Crystal; System; Theory; Remark; Result
amorphous In-Ga oxide (In:Ga = 1:1); "O atom (bonded to 2 In and 1 Ga; to 2 In and 2 Ga without the defect; 1.82 Å from the defect) at an O vacancy holding one H (charge +1; as H on metal; the missing O was bonded to 2 In and 2 Ga; nearest metals In at 2.2 Å, Ga at 2.4 Å, Ga at 2.4 Å, In at 2.8 Å and Ga at 3.4 Å)"; LAK on r2SCAN geometries; "such values missed their lab check; a learned potential made the glass"; NQCC C_Q for ¹⁷O 5.25 MHz
gaseous MoCl3⁺; triplet, cation of: molybdenum trichloride; ωB97X-D3(BJ); -; "mode 1 harmonic frequency (6 modes sorted low to high) 24 1/cm; mode 2 harmonic frequency (6 modes sorted low to high) 44 1/cm; mode 3 harmonic frequency (6 modes sorted low to high) 114 1/cm; mode 4 harmonic frequency (6 modes sorted low to high) 458 1/cm; mode 5 harmonic frequency (6 modes sorted low to high) 497 1/cm; mode 6 harmonic frequency (6 modes sorted low to high) 520 1/cm"
antipolar o-ZrO2 (Pbca) with 6.25% Al cation substitution compensated by 1.56% vacancies on the O sublattice; coherent with the (111) plane of the polar phase at -3% biaxial strain, in its own most stable orientation, one SQS supercell (Zr30Al2O63); r2SCAN+rVV10; -; "mean Al charge state from Bader partitioning, positive for electron loss 2.59 e; mean Zr charge state from Bader partitioning, positive for electron loss 2.68 e; mean O charge state from Bader partitioning, positive for electron loss -1.36 e"
bare W(110); "reaction AlCl3 → AlCl2* + Cl* at a full inhibitor layer of aniline (bound by aniline → C6H6N* + ½ H2; 2.0 per nm²), 1.48 nm² cell, gas at 10 Pa"; transition-state theory on r2SCAN+rVV10; "not checked against measurements; with estimated vibrations"; "Arrhenius activation energy for reaction from the adsorbed state (250 °C) 0.37 eV; log₁₀ of the Arrhenius prefactor for the surface reaction starting from the adsorbed state, in s⁻¹, at 250 °C 13.1; log k (base 10, k in s⁻¹) for the surface reaction from the adsorbed state at 250 °C 9.5; base-10 logarithm of the reverse rate coefficient in s⁻¹ at 250 °C 8.4; base-10 logarithm of the per-site forward rate in s⁻¹ at 250 °C, assuming no reverse reaction 4.3"